r2SCAN shifted to the HSE06 gap predicts that Rb₂YNpO₆ (No. 225) has a refractive index at long wavelengths of 2.04, an electronic permittivity of 4.16, a refractive index at 589 nm of 2.12, a Abbe number of 17, an onset of direct absorption at 1 per μm of 3.87 eV and a computed onset above band gap of 0.82 eV.

r2SCAN meta-GGA predicts that Tl2Hg(SeO3)2 (R-3m) has a distance to the next valence band of 0.18 eV.

r2SCAN+rVV10 predicts that YOI (No. 129) has an electron mass (in the ab plane) of 2.4 m_e and an electron mass (along c) of 1.1 m_e.

r2SCAN+rVV10 gives BaZn₃Sb₃ (No. 148) an interband ε2 (3 eV) of 12 and an interband ε2 (5 eV) of 10.

r2SCAN+rVV10 predicts that Cs₅NaCl₆ (No. 12) has an electrons per atom (filled shells, Cs 5p) of 6.0, a band centre from the valence band top (filled shells, Cs 5p) of -5.95 eV, an electrons per atom (filled shells, Cl 3p) of 5.8 and a band centre from the valence band top (filled shells, Cl 3p) of -0.37 eV.

r2SCAN+rVV10 gives Sr₃Pt₂Bi₄ (No. 12) a states at the Fermi level per eV per atom of its element (Sr 4d) of 0.21, a states at the Fermi level per eV per atom of its element (Pt 5d) of 0.28, a states at the Fermi level per eV per atom of its element (Bi 6s) of 0.018 and a states at the Fermi level per eV per atom of its element (Bi 6p) of 0.36.

r2SCAN+U+rVV10 predicts that brucite-type Ni(OH)₂ has a hole mass (in the ab plane) of 1.9 m_e.

r2SCAN+U gives CaMn₂O₂(PO₄)₂ (No. 70) a mean Bader charge (Ca) of 1.69 e, a mean Bader charge (Mn) of 2.07 e, a mean Bader charge (P) of 3.88 e and a mean Bader charge (O) of -1.36 e.

r2SCAN meta-GGA predicts that Pd₂InGa₂ (No. 164) has a quadrupole coupling size (In) of 442 MHz, a highest NQR line (In) of 73.7 MHz, a field gradient Vzz (Ga) of -10.3 ×10²¹ V/m², a field gradient's asymmetry (Ga) of 0.00, a quadrupole coupling size (Ga) of 42.8 MHz and a highest NQR line (Ga) of 21.4 MHz.

r2SCAN meta-GGA predicts that Ra₂MnZn₂As₂O₂ (No. 139) has a sizes of spin moments (with spin-orbit coupling, Mn) of 4.03 μB.

r2SCAN meta-GGA predicts that Y₂Cu₃ZnGe₄ (No. 115) has a permittivity at 633 nm (ε1) of 4.4 and a permittivity at 633 nm (ε2) of 24.

r2SCAN meta-GGA gives Sr₂Au₄Zn₃Sn (No. 115) a permittivity at 633 nm (ε1) of -15 and a permittivity at 633 nm (ε2) of 19.